First-principles data

compound & space group & case & method & remark & result & experimental value \\
\hline
ZnRe2O8 & P-3m1 & - & HSE06+D3(BJ) & doubtful: it includes the strain energy of another functional's geometry & formation energy -1.4 eV/atom & - \\
BaPbCl4 & P4/mmm & (1 0 1) surface plane, film 16.3 angstroms in thickness & PET-OMat-S (machine-learned potential) & - & surface energy 0.1 J/m2 & - \\
ZnTe & P4_2/mnm & (1 0 0) surface plane, film 14.8 angstroms in thickness & DFT-PBEsol & - & calculated band gap 1.6 eV & bulk ZnTe (F-43m): band gap = 2.26 eV (298 K) \\
MgPd5 & R32 & point defect Ni(Pd) (next to 2 Mg and 10 Pd), 1 in every 20 substituted & DFT-r2SCAN & - & density of states within about 0.4 eV of the Fermi level 1.066 states/eV per atom; spin polarisation near the Fermi level -14.13 %; net spin moment of the cell 2.485 μB; largest spin moment on one atom 1.133 μB & - \\
CsY2F7 & Cmmm & neutral F vacancy (site 2 of 3), 40-atom cell & r2SCAN+D3(BJ) & - & net spin moment of the cell 1 μB; largest spin moment on one atom 0.055 μB & - \\
LuPtAl & Pnma & neutral point defect C(i), 24-atom host supercell & DFT-r2SCAN & - & largest shift of a host atom 0.192 Å & - \\
Cr2Ir9Ni & P4/mmm & neutral point defect Ni(Cr), 48-atom host supercell & DFT-r2SCAN & doubtful & density of states within about 0.4 eV of the Fermi level 0.841 states/eV per atom; spin polarisation near the Fermi level 17.81 %; net spin moment of the cell 0.872 μB; largest spin moment on one atom 2.398 μB & - \\
TaNi2Te3 & P21/m & sheet, 2 layers & rVV10 & - & calculated band gap 0.0 eV & - \\
MgSc5Pt4 & P4/mmm & (101) surface, 9.8 Å film & DFT-r2SCAN & - & calculated band gap 0.0 eV & - \\
NbV3O8 & Pm & neutral point defect Vac(V) (site 1 of 3), 24-atom supercell, referenced to the pure elements & DFT-PBEsol & - & formation energy 3.2 eV & - \\
Li2Nb2Se3S & P3m1 & - & MACE-MPA-0 (machine-learned potential) & - & shear modulus (Hill average) 46.16 GPa; Young's modulus (Hill average) 113.1 GPa; elastic constant C11 166.1 GPa; elastic constant C12 51.39 GPa; elastic constant C13 29.36 GPa; elastic constant C33 95.05 GPa & - \\
MgSc2Hf & P4/mmm & (1 1 0) surface plane, film 6.8 angstroms in thickness & DFT-r2SCAN & - & density of states within about 0.2 eV of the Fermi level 1.430 states/eV per atom & - \\
BaAgZn2 & R3m & - & PET-OMAD-S (machine-learned potential) & - & volume 25 Å³/atom & - \\
CoPt4 & R-3m & (10-11) surface plane, film 4.7 angstroms in thickness & DFT-r2SCAN & - & density of states within about 0.2 eV of the Fermi level 0.985 states/eV per atom; spin polarisation near the Fermi level -26.10 %; largest spin moment on one atom 2.284 μB & - \\
TiMo4 & R-3m & point defect Ag(Ti), 1 in every 7 substituted & r2SCAN+SOC & doubtful: it includes the strain energy of another functional's geometry & substitution energy 2.7 eV & - \\
Zr2TiGa2 & C2/m & point defect Ta(Ti), 1 in every 7 substituted & DFT-HSE06 & - & density of states within about 0.4 eV of the Fermi level 0.639 states/eV per atom & - \\
YSeS & P1 & - & DFT-HSE06 & - & calculated band gap 2.6 eV & - \\
HfTi2SiO8 & Cmm2 & (0 1 0) surface plane, film 9.7 angstroms in thickness & HISS+SOC & - & electron affinity 5.2 eV & - \\
TaFe2Pt & I-4m2 & (1 0 0) surface plane, film 5.6 angstroms in thickness & DFT-r2SCAN & - & net magnetic moment 1.2 μB/atom & - \\
Ti6C2NO3 & C2/m & neutral point defect V(C), 36-atom host supercell & DFT-r2SCAN & - & mean outward shift of the defect site's first shell of neighbours -0.010 Å; largest shift of a host atom 0.054 Å & - \\
Sr2NbO4 & I4/mmm & - & DFT-r2SCAN & - & density of states within about 0.4 eV of the Fermi level 0.359 states/eV per atom & - \\
SrPdTe & P-6m2 & (11-20) surface plane, film 4.6 angstroms in thickness & DFT-r2SCAN & - & surface energy 0.7 J/m2 & - \\
GaAl3AsP2Bi & Cm & - & GFN1-xTB (tight binding) & - & transverse speed of sound in a polycrystal 2.392 km/s; elastic Debye temperature 272.1 K & - \\
Ga3SeS2 & Cm & - & r2SCAN+D3(BJ) & - & hole mass (harmonic mean over directions) 0.419 m_e & - \\